When Cl6HfNa2 (P21/c) is calculated with r2SCAN+rVV10, the E_f is -2.20 eV/atom. In the lab, Cl6HfNa2 (phase not stated) shows a formation enthalpy of -1857 kJ/mol, or -2.139 eV/atom (298 K). We ran PBE on HfOS (P4/nmm) and found that its magnetization M is 0.00 Bohr magnetons per atom.